Within r²SCAN+rVV10, Na2CePaSe4 (space group P2/m) is found to have an average Bader charge of Na of 0.86 e, an average Bader charge of Ce of 1.73 e, an average Bader charge of Pa of 1.93 e and an average Bader charge of Se of -1.34 e.
Within r2SCAN meta-GGA, Cu3Si (space group C2/m) is found to have an imaginary dielectric function ε_2 (interband only) at 0.5 eV of 34, an imaginary dielectric function ε_2 (interband only) at 0.75 eV of 28, an imaginary dielectric function ε_2 (interband only) at 1 eV of 27, an imaginary dielectric function ε_2 (interband only) at 1.25 eV of 26, an imaginary dielectric function ε_2 (interband only) at 1.5 eV of 21 and an imaginary dielectric function ε_2 (interband only) at 2 eV of 18.
monoclinic AuSbTe (space group C2/c, No. 15) was studied in r²SCAN with spin–orbit coupling, where its energy separation of the spin-split valence bands equals 0.00 meV, its linear spin-splitting coefficient for holes equals 0.00 eV Å, its conduction-band spin splitting equals 0.00 meV and its conduction-band spin-splitting coefficient α equals 0.00 eV Å.
orthorhombic intermetallic La2Ni2Zn (space group Cmmm, No. 65) was studied in r2SCAN meta-GGA, where its reflectivity at 450 nm equals 57 %, its reflectivity at 550 nm equals 60 %, its reflectivity at 633 nm equals 62 % and its reflectivity at 650 nm equals 62 %.
monoclinic intermetallic Mg3PtBi (space group P21/m, No. 11) was studied in r2SCAN meta-GGA, where its principal EFG component V_zz at the Bi site equals 34.9 ×10²¹ V/m², its electric field gradient asymmetry η at the bismuth nucleus equals 0.48, its unsigned quadrupole coupling constant (QCC) of Bi equals 356 MHz and its maximum bismuth nuclear quadrupole resonance (NQR) frequency equals 58.2 MHz.
Sm-type Tm was studied in r2SCAN meta-GGA, where its number of electrons per f.u. not assigned to any atom equals 0.02.
Within r²SCAN+U, triclinic magnesium iron oxide Mg4FeO5 (space group P-1, No. 2) is found to have a hole effective mass along the a axis of 1.8 m₀.
monoclinic Ba4F2Te3 (space group C2/m, No. 12) was studied in HSE06 hybrid DFT, where its calculated E_g^dir equals 2.56 eV, its calculated E_gap with SO coupling equals 2.25 eV and its calculated direct band gap with SOC equals 2.41 eV.
orthorhombic yttrium nickel silicide YNi5Si3 (space group Pnma, No. 62) was studied in r2SCAN meta-GGA, where its intraband plasma frequency equals 2.72 eV, its v_F,rms equals 2.89 ×10⁵ m/s, its ρλ equals 20.7 ×10⁻¹⁶ Ω m², its min. plasma freq. equals 1.90 eV, its maximum plasma frequency equals 3.70 eV and its ρ_0λ along the best axis equals 11.7 ×10⁻¹⁶ Ω m².
AuTi5N4 (space group R-3m) was studied in r2SCAN meta-GGA (remark: metallic, and in good metals electrons carry most of the heat), where its bulk/shear modulus ratio equals 1.90, its longitudinal speed of sound equals 7.41 km/s, its sound velocity v_T (shear mode) equals 4.12 km/s, its Debye-averaged speed of sound equals 4.59 km/s, its Debye temperature (Θ_D) equals 613 K and its amorphous limit of the lattice thermal conductivity equals 1.8 W/m-K.
Ti6C2ON3 (space group C2/m) was studied in r2SCAN meta-GGA, where its principal EFG component V_zz at the C site equals -0.23 ×10²¹ V/m², its electric field gradient asymmetry η at the carbon nucleus equals 0.87, its principal EFG component V_zz at the O site equals 0.44 ×10²¹ V/m², its electric field gradient asymmetry η at the oxygen nucleus equals 0.75, its unsigned quadrupole coupling constant (QCC) of O equals 0.270 MHz and its maximum oxygen nuclear quadrupole resonance (NQR) frequency equals 0.075 MHz.
Within r²SCAN+U, rhombohedral calcium chromium hafnium oxide CaCr2HfO6 (space group R3, No. 146) is found to have a net spin moment of 0.0 μB/atom.
Within r2SCAN meta-GGA, rhombohedral strontium aluminum germanide Sr14Al8Ge3 (space group R-3, No. 148) is found to have a single-crystal elastic constant C15 of 0.1 GPa.
Within HSE06 hybrid DFT, tetragonal strontium copper gold arsenide Sr2CuAu3As4 (space group P-4m2, No. 115) is found to have a calculated E_gap with SO coupling of 0.00 eV.
Within r²SCAN+rVV10, monoclinic bismuth scandium selenide BiScSe3 (space group P21/m, No. 11) is found to have a splitting of the top two valence bands of 0.21 eV.
monoclinic Mg2O7Te2 (space group Cm, No. 8) was studied in HSE06 hybrid DFT, where its calculated E_g^dir equals 4.72 eV, its calculated E_gap with SO coupling equals 4.49 eV and its calculated direct band gap with SOC equals 4.72 eV.